Calculations on a Be_Al center in AlN (charge -1, atom: N with 1 Be at 1.83 Å and 3 Al at 1.86 Å, 1.8 Å from the defect) with DFT (r2SCAN) yield a ground-state q_Bader(N) of -2.40 e and a change in N Bader charge relative to the perfect crystal of 0.00 e.

With PBE0-D3(BJ)/SMD//B3LYP-D4, we obtain for the aqueous cleavage of the Si-Si bond of SiF3-SiH2PH2 (a cluster model of phosphorus-doped silicon) by HF2⁻ (1 M etchant, 3 more waters treated explicitly, associative channel) (remark: this method missed its lab check) a maximum Gibbs energy rise from the reactants or any minimum to a later transition state at 25 °C of 58.4 kJ mol⁻¹ and a decadic logarithm of the Eyring–Polanyi rate per bond in s⁻¹ at 25 °C with etchant at 1 mol dm⁻³ of 2.6.

With binary-encounter-Bethe (BEB) theory on G0W0 levels//ωB97X-D3(BJ), we obtain for gaseous MoCl(CO)5 (name: pentacarbonylchloromolybdenum) (remark: not checked against measurements) a total electron-impact ionization cross section at 70 eV of 23.9 Å², a total electron-impact ionization cross section at 100 eV of 23.8 Å², a total electron-impact ionization cross section at 200 eV of 19.7 Å², a total electron-impact ionization cross section at 500 eV of 12.0 Å² and a total electron-impact ionization cross section at 1000 eV of 7.37 Å².

Calculations on VN [No. 225] (under [100] uniaxial tensile stress) with DFT (PBEsol) (remark: in r2SCAN the structure is unstable, or nearly so, even before it's strained) yield a true stress at 1% tensile strain of 5.78 GPa, a true stress at 2.5% tensile strain of 13.3 GPa, a true stress at 5% tensile strain of 22.7 GPa, a true stress at 7.5% tensile strain of 28.8 GPa, a true stress at 10% tensile strain of 32.3 GPa and a true stress at 12.5% tensile strain of 34.1 GPa.

With PBE0-D3(BJ)/SMD//B3LYP-D4 with no outer waters, we obtain for the aqueous conversion of [Ru(C2H5O7P2)(OH)(H2O)2] (octahedral, triplet, ligand bound by 1 alcohol O and 2 phosphoryl O, protonated at phosphoryl O ×2) to [Ru(C2H6O7P2)(OH)2(H2O)] (trigonal bipyramidal, singlet, ligand bound by 1 alcohol O and 1 phosphoryl O, protonated at phosphoryl O ×3) (balanced by liquid water; ligand, in any protonation state: 1-hydroxyethane-1,1-diphosphonate) (remark: not checked against measurements) a standard free energy change ΔG° at 25 °C of 36.7 kJ mol⁻¹.

With DD-RSH-CAM, we obtain for a Cd_Zr center in HfZrO4 [No. 4] (atomically ordered alloy) (remark: this charge state isn't settled) a closest cadmium–oxygen distance, charge state +2 of 2.15 Å, a Cd dopant offset from the lattice site at q = +2 of 0.37 Å, a closest cadmium–oxygen distance, charge state +1 of 2.12 Å, a Cd dopant offset from the lattice site at q = +1 of 0.17 Å, a closest cadmium–oxygen distance, charge state 0 of 2.14 Å and a Cd dopant offset from the lattice site at q = 0 of 0.11 Å.

With RPBE, we obtain for an isolated Ni adatom on strained Au(111) (in-plane ε_xx = ε_yy = −3%) (remark: not checked against measurements; the adatom is metastable, as it's lower once it enters or rearranges the surface) a minimum activation energy for surface diffusion by hopping of 0.047 eV.

With RPBE, we obtain for an ordered alloy with O on 1 of 16 Ge sites in Ge [Fd-3m] (neutral Ge15O cell of symmetry Imm2, in shear on (111) along [11-2], other stresses relaxed) (remark: the cell distorts with no load, and only one orientation of that was followed) a true shear stress τ at γ = 1.4% of 0.38 GPa, a true shear stress τ at γ = 3.5% of 0.92 GPa, a true shear stress τ at γ = 7% of 1.72 GPa, a true shear stress τ at γ = 10.5% of 2.39 GPa, a true shear stress τ at γ = 14% of 2.90 GPa and a true shear stress τ at γ = 17.5% of 3.28 GPa.

With LDA on PBEsol geometries, we obtain for VSi2 (amorphous) (melt-quench structure, spins initialised parallel) (remark: not fully relaxed; a learned potential made the glass) an average size of the atomic magnetic moments of 0.00 Bohr magnetons and a maximum on-site moment magnitude of 0.00 Bohr magnetons.

Calculations on a Zn atom (bonded to 3 O; to 4 O without the defect; 2.22 Å from the defect) at an O vacancy (charge +2; the missing O was bonded to 4 Zn; nearest metals Zn at 1.9 Å, Zn at 2.2 Å, Zn at 2.5 Å, Zn at 2.5 Å and Zn at 3.3 Å) in amorphous In-Zn-O with In:Zn = 1:5 with DFT (r2SCAN) (remark: not checked against measurements; a learned potential made the glass; without the cell's charged background, about 0.2 eV higher per unit of positive charge; with the core hole its sign may differ) yield an initial-state Zn 1s core-level binding energy shift relative to the Zn average in the defect-free film of 1.16 eV and an initial-state contribution to the Zn 1s binding energy shift, referenced to the same atom with no defect present of 0.83 eV.

Calculations on InSb (F-43m) with Ge replacing 6.25% of the Sb atoms (9.0×10²⁰ cm⁻³) (non-SOC calculation, ordered array of charge-neutral dopants, undoped r2SCAN+rVV10 cell parameters) with HSE06 on r2SCAN geometries (remark: this method missed its lab check) yield a computed doped-minus-undoped band gap difference using the host-like band edges of -0.088 eV.

With r2SCAN+rVV10, we obtain for one P atom on free-standing monolayer h-BN with a single-ring six-atom nanopore (in the landing configuration) a computed Γ-point band gap (66-atom sheet supercell) of 1.72 eV.

With DFT (r2SCAN), we obtain for an O atom (bonded to 3 In and 1 Zn; to 4 In without the defect; 3.87 Å from the defect) at interstitial H (charge +1; as a hydroxyl; nearest metals Zn at 2.5 Å, In at 2.8 Å, In at 2.9 Å, In at 2.9 Å and In at 3.0 Å) in amorphous In-Ga-Zn oxide (In:Ga:Zn = 10:1:1) (remark: not checked against measurements; a learned potential made the glass; without the cell's charged background, about 0.2 eV higher per unit of positive charge; with the core hole its sign may differ) an initial-state O 1s core-level binding energy shift relative to the O average in the defect-free film of 0.07 eV and an initial-state contribution to the O 1s binding energy shift, referenced to the same atom with no defect present of 0.09 eV.

With RPBE on rescaled r2SCAN geometries, we obtain for a free-standing 0.96 nm diameter [111] nanowire of OsAl [No. 221] (longitudinal transport at 300 K, one 28-atom Al14Os14 unit per period) (remark: not checked against measurements; functionals differ widely on its moments) a ballistic Landauer conductance at μ − E_F = -0.2 eV of 6.15 G₀, a ballistic Landauer conductance at μ − E_F = -0.1 eV of 6.66 G₀, a ballistic Landauer conductance at μ − E_F = +0.1 eV of 6.24 G₀ and a ballistic Landauer conductance at μ − E_F = +0.2 eV of 5.03 G₀.

With HSE06 on r2SCAN geometries, we obtain for an O atom (bonded to 2 Ga and 2 Zn; 3.48 Å from the defect) at an O vacancy holding one H (charge -1; as H on metal; the missing O was bonded to 1 In, 1 Ga and 1 Zn; nearest metals Zn at 1.7 Å, Ga at 1.7 Å, In at 2.3 Å, In at 2.8 Å and Zn at 3.2 Å) in amorphous indium gallium zinc oxide with an atomic ratio of In:Ga:Zn = 2:1:3 (remark: such values missed their lab check; a learned potential made the glass; it may ionize in a larger cell; metals trap two of the electrons, and in HSE06 such forms are almost never as stable as charge +1) a nuclear quadrupole coupling constant C_Q of ¹⁷O of -2.86 MHz.

With RPBE//r2SCAN+rVV10, we obtain for the removal of one surface atom as SiH(g) on 4H-SiC(11-20) with 14.9 H per nm² adsorbed onto the initially bare surface (1.07 nm² surface cell) (remark: not checked against measurements; an upper bound) a lowest-energy removal cost among the sites examined, any ligands taken off the surface of 8.16 eV.